With r2SCAN+D4, we obtain for Ge8AsTe in Cmc21 a bulk modulus of 36 GPa.